formula, case, theory, remark, d(C–H) at the transition state for the bond being cleaved [angstrom], TS H···O distance (bond formation) [angstrom], "absolute value of the transition-state imaginary frequency, frozen slab [cm⁻¹]", Bader charge on the adsorbate in the transition state (net) [e], zero-point energy correction to the forward activation energy [eV]
reaction cymene* + O* → cyclo[C(C(CH3)2)CHCHC(CH3)CHCH]* + OH* on Ru(10-11), cymene: p-cymene, rev-vdW-DF2, "the barrier may be too low, as DFT didn't follow the whole path", 1.48, 1.15, 945, -0.97, -0.12